Computed values

YPd2Au8 (C2/m) / DFT (PBEsol) / B0: 158 GPa
monoclinic Ga5InSSe5 (Cm) / PET-OMAD-S+D3(BJ) (machine-learned potential) / B0: 38 GPa